First-principles data

When 4H-SiC(0001):H (1 ML H on the top Si layer) after substitution of 9.2 H nm⁻² by I (0.98 nm² supercell) is calculated with r²SCAN+rVV10 (remark: a rebuilt layer, which a real surface needn't reach; on the hexagonally stacked one of this polytype's two terraces), the mean Bader charge of added I bonded to 1 Si is -0.52 e and the d_I-Si (avg.), added I bound to 1 Si is 2.488 Å.